formula & case & theory & remark & E_TS − E(gas-phase reactant) [eV] \\
\hline
MoF₆* dissociation to MoF₅* + F* on H/Mo(321) with 10.8 H atoms/nm² & surface cell area 1.11 nm² & RPBE//rev-vdW-DF2 & further bonds break past the saddle & -1.02 \\
reaction NH3* → NH2* + H* on Ru(0001) precovered with 0.6 cymene per nm² & 1.59 nm² cell, cymene: p-cymene & optB88-vdW//rev-vdW-DF2 & the same calculation in rev-vdW-DF2 missed its lab check on clean surfaces' barriers; any barrier to entering the layer is left out & 0.28 \\
reaction Rh(cod)(Cp)* → Rh(cyclo[CH2CH2CHCHCH2CHCHCH])(Cp)* + H* on Rh(111) precovered with 5.1 O per nm² & 1.57 nm² cell, cod: 1,5-cyclooctadiene & r2SCAN+rVV10//rev-vdW-DF2 & the same calculation in rev-vdW-DF2 missed its lab check on clean surfaces' barriers; any barrier to entering the layer is left out; the slab's lower magnetic state isn't used & -1.04 \\
formation of NH₂* and H* from NH₃* on the Ir(111) slab with EtCp preadsorbed at a surface density of 1.2 nm⁻² & surface cell area 1.61 nm² & RPBE//rev-vdW-DF2 & any barrier to entering the layer is left out & 0.79 \\
SiH₂I₂* → SiHI₂* + H* on Si-terminated tetragonal MoSi₂(112) with 16.9 preadsorbed Si atoms/nm² & surface cell area 1.24 nm² & rev-vdW-DF2 & this method missed its lab check on clean surfaces' barriers; the layer has a lower arrangement that the search missed; the surface itself rearranges; counts from the reactant's rearranged layer; a lower path, on which other bonds change too, may exist & -0.42 \\
dissociation of Si₂H₆* into SiH₃SiH₂* and H* on the Si-terminated C54 TiSi₂(111) surface precovered with 10.3 Cl atoms/nm² & surface cell area 1.36 nm² & rev-vdW-DF2 & this method missed its lab check on clean surfaces' barriers; the layer has a lower arrangement that the search missed; the barrier may be too high, as the path starts above the reactants' lowest state; the surface itself rearranges; counts from the reactant's rearranged layer; the top may be too high, as its layer is in a higher form than the reactant's; may include a further rebuilding of the surface & 1.20 \\